Simulation summary

compound, method, net magnetic moment [μB per atom]
takedaite (Ca3B2O6), r2SCAN+rVV10, 0.00